Crystal & Case & Theory & Remark & Result \\
\hline
HF-mediated Si–O bond scission in the SiO$_2$ model cluster SiF$_3$-OSi(OH)$_3$ in water & no further explicit solvent waters, etchant at 1 M, associative pathway & ωB97M-V/SMD//B3LYP-D4 & this method missed its lab check & gas-phase electronic term ΔE‡_gas of the Gibbs energy of activation at 25 °C 67.7 kJ/mol; solvation contribution to the Gibbs free energy of activation (implicit solvent, 25 °C) 4.1 kJ/mol; zero-point component ΔE$_{ZPE}$ of the Gibbs activation energy at 25 °C -1.0 kJ/mol; finite-temperature enthalpy correction to the Gibbs free energy barrier (without ZPVE) at 25 °C -3.0 kJ/mol; -TΔS term in the Gibbs free energy barrier at 25 °C 34.0 kJ/mol \\
HF-mediated Hf–O bond scission in the HfO$_2$ model cluster Hf(OH)$_3$-OHf(OH)$_3$ in water & 2 additional explicit H₂O, etchant at 1 mol L⁻¹, path starting with binding of the new group at the metal center & ωB97M-V/SMD//B3LYP-D4 & this method missed its lab check; the metal has fewer neighbors than in many solids, so may react far more easily than its film; the metal may hold too few waters; ωB97M-V's barriers on metals are below measured ones; forms with a further bridge, which can be much lower, were left out & gas-phase electronic term ΔE‡_gas of the Gibbs energy of activation at 25 °C 82.6 kJ/mol; solvation contribution to the Gibbs free energy of activation (implicit solvent, 25 °C) -22.1 kJ/mol; zero-point component ΔE$_{ZPE}$ of the Gibbs activation energy at 25 °C -6.3 kJ/mol; finite-temperature enthalpy correction to the Gibbs free energy barrier (without ZPVE) at 25 °C -0.3 kJ/mol; -TΔS term in the Gibbs free energy barrier at 25 °C -0.3 kJ/mol \\
Ge(OSiH$_3$)(SiH$_3$)$_2$-SiH$_3$ + H$_2$O$_2$ reaction in water (Ge–Si bond oxidation, cluster model of SiGe under native oxide) & stepwise oxidation mechanism, 3 additional explicit waters, etchant concentration 1 mol/L & ωB97M-V/SMD//B3LYP-D4 & this method missed its lab check; ωB97M-V's barriers for Ge and SiGe are far above those from measured etch rates & gas-phase electronic term ΔE‡_gas of the Gibbs energy of activation at 25 °C -10.0 kJ/mol; zero-point component ΔE$_{ZPE}$ of the Gibbs activation energy at 25 °C 5.4 kJ/mol \\
neutral hydrolysis of the Si-O bond of Si(C$_6$H$_5$)(OH)$_2$-OSiH$_3$ in water (cluster model of a low-k film or silane monolayer) & associative pathway in pure water, 3 extra explicit H2O & ωB97M-V/SMD//B3LYP-D4 & this method missed its lab check & gas-phase electronic term ΔE‡_gas of the Gibbs energy of activation at 25 °C 46.5 kJ/mol; solvation contribution to the Gibbs free energy of activation (implicit solvent, 25 °C) -11.8 kJ/mol; zero-point component ΔE$_{ZPE}$ of the Gibbs activation energy at 25 °C 1.0 kJ/mol; finite-temperature enthalpy correction to the Gibbs free energy barrier (without ZPVE) at 25 °C -4.4 kJ/mol; -TΔS term in the Gibbs free energy barrier at 25 °C 56.1 kJ/mol \\
HF attack on SiF$_3$-C(SiH$_3$)$_3$ (a cluster representing SiC or SiCO) in water leading to Si–C cleavage & 3 additional explicit water molecules, 1 M etchant, associative mechanism & ωB97M-V/SMD//B3LYP-D4 & this method missed its lab check & gas-phase electronic term ΔE‡_gas of the Gibbs energy of activation at 25 °C 129.1 kJ/mol; solvation contribution to the Gibbs free energy of activation (implicit solvent, 25 °C) -47.9 kJ/mol; zero-point component ΔE$_{ZPE}$ of the Gibbs activation energy at 25 °C 3.1 kJ/mol; finite-temperature enthalpy correction to the Gibbs free energy barrier (without ZPVE) at 25 °C 3.5 kJ/mol; -TΔS term in the Gibbs free energy barrier at 25 °C 42.4 kJ/mol \\
hydrolysis of the In–As bond in the InAs cluster model In(OH)$_2$(H$_2$O)-AsH$_2$ by H2O in aqueous solution & hydrolysis in pure water, 3 additional explicit water molecules & ωB97M-V/SMD//B3LYP-D4 & this method missed its lab check; the metal has fewer neighbors than in many solids, so may react far more easily than its film; the metal may hold too few waters; ωB97M-V's barriers on metals are below measured ones & gas-phase electronic term ΔE‡_gas of the Gibbs energy of activation at 25 °C 149.5 kJ/mol; solvation contribution to the Gibbs free energy of activation (implicit solvent, 25 °C) -32.0 kJ/mol; zero-point component ΔE$_{ZPE}$ of the Gibbs activation energy at 25 °C -15.0 kJ/mol; finite-temperature enthalpy correction to the Gibbs free energy barrier (without ZPVE) at 25 °C -2.7 kJ/mol; -TΔS term in the Gibbs free energy barrier at 25 °C 5.4 kJ/mol \\
aqueous oxidation of the Si-Si bond of Si(OH)3-SiH2PH2 (a cluster model of phosphorus-doped silicon) by H2O2 & stepwise oxidation mechanism, 3 additional explicit waters, etchant concentration 1 mol/L & ωB97M-V/SMD//B3LYP-D4 & this method missed its lab check & gas-phase electronic term ΔE‡_gas of the Gibbs energy of activation at 25 °C -38.8 kJ/mol; solvation contribution to the Gibbs free energy of activation (implicit solvent, 25 °C) 83.7 kJ/mol; zero-point component ΔE$_{ZPE}$ of the Gibbs activation energy at 25 °C 3.8 kJ/mol; finite-temperature enthalpy correction to the Gibbs free energy barrier (without ZPVE) at 25 °C -3.6 kJ/mol; -TΔS term in the Gibbs free energy barrier at 25 °C 59.4 kJ/mol \\
ZrF$_3$-NHZr(OH)$_3$ + H$_2$O$_2$ reaction (aq, Zr–N cleavage, O–O retained, cluster model of oxidized Zr nitride surface) & 3 additional explicit H₂O, etchant at 1 mol L⁻¹, path starting with binding of the new group at the metal center & ωB97M-V/SMD//B3LYP-D4 & this method missed its lab check; the metal has fewer neighbors than in many solids, so may react far more easily than its film; the metal may hold too few waters; ωB97M-V's barriers on metals are below measured ones; forms with a further bridge, which can be much lower, were left out & gas-phase electronic term ΔE‡_gas of the Gibbs energy of activation at 25 °C 94.8 kJ/mol; solvation contribution to the Gibbs free energy of activation (implicit solvent, 25 °C) -25.2 kJ/mol; zero-point component ΔE$_{ZPE}$ of the Gibbs activation energy at 25 °C -4.5 kJ/mol; finite-temperature enthalpy correction to the Gibbs free energy barrier (without ZPVE) at 25 °C -2.9 kJ/mol; -TΔS term in the Gibbs free energy barrier at 25 °C 6.0 kJ/mol \\